First-principles data

| Formula | Symmetry | Case | Theory | Remark | Enthalpy relative to the P213 phase [meV atom⁻¹] |
|---|---|---|---|---|---|
| RuSi | P6₃/mmc | at 4.5 GPa | LDA | doubtful: it includes the strain energy of another functional's geometry | 287.8 |